formula  symmetry  case  method  remark  result
hexagonal TiSc2CO2  P6_3/mmc  -  r²SCAN  -  bulk modulus B_0 192 GPa
Cd8BeTe9  C222  -  r2SCAN+rVV10  -  magnetization M 0.00 μ_B/atom
tetragonal CdCa3O4  I4/mmm  vacant oxygen site (VO)  the study of a defect in HSE06 (with r2SCAN+rVV10's lattice and size correction)  -  distance of the deepest anion-vacancy transition level from the closest band edge in HSE06 1.59 eV; E_C − E_D (HSE06) 1.05 eV
monoclinic TaGaCaO5  C2/c  -  HSE  -  calculated direct band gap 5.40 eV; mass density 5.89 g/cc; formation energy ΔE_cp relative to the most competing phases -1 meV/atom
tetragonal Pt7Mn8Si  I4/mmm  -  r²SCAN  -  formation enthalpy -0.67 eV per atom
triclinic Ce3P4O16  P-1  -  r2SCAN+U  -  shear modulus 43 GPa; Young's modulus (Y) 111 GPa
monoclinic Ni16EuBa15O32  Pm  -  r2SCAN+U  the magnetic order is undecided  magnetization M 0.11 μ_B/atom
Ag2PbZnS4  I-4  (102) surface  r2SCAN+rVV10  -  surface energy γ 0.55 J m⁻²